Computed values

At the PBEsol level, SnHf2SiO8 (Imm2) shows a formation energy of -2.8 eV/atom.

According to HSE06@PBE, triclinic K₄SnO₄ (P1̄) ((001) plane strained biaxially by -1.5%, remaining dimensions unchanged) has a calculated band gap of 4.2 eV.

According to PET-OMat-S (machine-learned potential), rhombohedral V₂IrNiSi₂ (R3m) (remark: without LO-TO splitting) has a highest zone-center phonon of 355 cm-1.

At the PBEsol level, trigonal CaMg₂Sb₂ (P3̄m1) (remark: without LO-TO splitting) shows a highest zone-center phonon of 244 cm-1.

According to LDA, monoclinic NiRuCl₆ (C2) has a volume of 20 Å³/atom.

According to SevenNet-l3i5 (machine-learned potential), orthorhombic Ag₂NiSn (Pmm2) (biaxial ε_∥ = +1.5%, (001) plane) has a volume of 17 Å³/atom.

At the PET-OMAD-S (machine-learned potential) level, 4H-SiC (P63mc) (-1.2% biaxial strain in the (0001) plane) shows an energy relative to the unstrained cell of 5.447 meV/atom and a mean in-plane stress, positive in tension of -7.183 GPa.

According to PBE, Sn3SiO8 (P2/m) (remark: doubtful: it includes the strain energy of another functional's geometry) has a formation energy of -1.6 eV/atom.

According to r2SCAN+D3(BJ), cubic Rb (Im3̄m) (ε = +3% along [001], all other strain components zero) has a density of states within about 0.2 eV of the Fermi level of 0.828 states/eV per atom, a mean Fermi velocity of 8.173 10⁵ m/s, an energy relative to the unstrained cell of 0.511 meV/atom and a uniaxial stress, positive in tension of 0.061 GPa.

At the CHGNet 0.3.0 (machine-learned potential) level, rhombohedral BiMn₂ScO₆ (R3) shows a lowest optical phonon at the zone centre (negative if imaginary) of 103.4 cm⁻¹.

At the PBE level, a sheet of ZrSnS4 (+1% uniaxial strain in its plane, at right angles to a shortest lattice vector) shows an energy relative to the unstrained cell of 0.603 meV/atom and a uniaxial stress, positive in tension of 0.525 N/m.

According to rigid-ion Morse (force field), tetragonal Ba₂TiSnO₆ (P4/mmm) (biaxial ε_∥ = -2%, (110) plane) has an energy relative to the unstrained cell of 8.894 meV/atom and a mean in-plane stress, positive in tension of -5.494 GPa.

At the PBE level, hcp Pd (remark: doubtful) shows a mean Fermi velocity of 2.192 10⁵ m/s.

At the MACE-MPA-0+D3(BJ) (machine-learned potential) level, Zn5C2Te (P-62m) (-3% biaxial strain in the (0001) plane, other dimensions held) shows an energy relative to the unstrained cell of 11.50 meV/atom and a mean in-plane stress, positive in tension of -3.957 GPa.

At the PET-OMAD-S (machine-learned potential) level, tetragonal Li₂Ca₂AsSb (P4mm) shows a formation energy of -0.7 eV/atom.

According to optB88-vdW, monoclinic TaWS₄ (Cm) has a formation energy of -1.2 eV/atom.

According to PBE, trigonal ordered Ge₀.₈₇₅Si₀.₁₂₅ (P3m1) has a volume of 24 Å³/atom.

According to r²SCAN, Cd3ZnS3Se (Pm) (+2.25% uniaxial strain along [010]) has a volume of 25 Å³/atom.

According to r²SCAN, orthorhombic PtSi (Pnma) (-2.25% biaxial strain in the (010) plane, other dimensions held) has a calculated band gap of 0.0 eV. Measurements on unstrained PtSi (B31, Pnma) find a band gap of 0 eV (a metal, no gap).

At the PET-OMat-S (machine-learned potential) level, rhombohedral Cd₅Hg₃S₇Se (R3m) (+4.5% strain applied along the [0001] axis) shows a volume of 27 Å³/atom.

At the SevenNet-0+D3(BJ) (machine-learned potential) level, Ba2BiTaO6 (R-3) (-1.6% biaxial strain in the (0001) plane) shows a lowest optical phonon at the zone centre (negative if imaginary) of -56.13 cm⁻¹.

At the WC level, a sheet of TiSn3S8 shows an electron affinity of 6.1 eV.

At the PBE level, trigonal Ga₈N₅P₃ (P3m1) (biaxial ε_∥ = +1.5%, (0001) plane) shows a lattice constant a of 3.517 Å, a lattice constant c of 22.70 Å, a density of 4.922 g/cm³, a mean distance to the nearest neighbour of 2.071 Å, a shortest distance from P to its first shell of neighbours of 2.259 Å and a longest distance from P to its first shell of neighbours of 2.395 Å.

At the optB88-vdW level, tetragonal Mg₂GaVP₄ (I4̄) shows a volume of 23 Å³/atom.

According to PBEsol, ScVAs2 (R-3m) (-0.8% biaxial strain in the (0001) plane) has a density of states within about 0.2 eV of the Fermi level of 0.982 states/eV per atom, a mean Fermi velocity of 2.037 10⁵ m/s, a spin polarisation near the Fermi level of 70.28 %, a largest spin moment on one atom of 1.504 μB, an energy relative to the unstrained cell of 1.271 meV/atom and a mean in-plane stress, positive in tension of -1.253 GPa.

At the PBE level, tetragonal HfWTe₈ (P422) (remark: doubtful: it includes the strain energy of another functional's geometry) shows a formation energy of -0.2 eV/atom.

At the PBEsol level, cubic K₂MgZnH₆ (Fm3̄m) (remark: doubtful: the gap is so narrow that the bands may be inverted) shows an electron effective mass of 0.28 m_e.

At the PBEsol level, orthorhombic ScPb₂NbO₆ (Pmm2) (biaxial ε_∥ = -1%, (010) plane) shows a longest distance from O to its first shell of neighbours of 2.203 Å and a strain normal to the (010) plane of 0.708 %.

According to PBE, L12 Pt₃Mn has a longitudinal speed of sound in a polycrystal of 4.398 km/s, a transverse speed of sound in a polycrystal of 2.289 km/s and an elastic Debye temperature of 308.3 K.

At the HSE06@PBE level, orthorhombic Nb₂O₅ (Pmmn) (biaxial ε_∥ = +0.75%, (010) plane) shows a calculated band gap of 4.2 eV. When Nb2O5 (phase not stated) is measured, the band gap is 3.4 eV (n-type).

At the PET-OMat-S (machine-learned potential) level, monoclinic PbSi₅Ge₄C₂ (Cm) shows a volume of 19 Å³/atom.

At the PET-OMAD-S (machine-learned potential) level, KRbFBr (Pmmm) (at 1 GPa) shows a volume of 25 Å³/atom.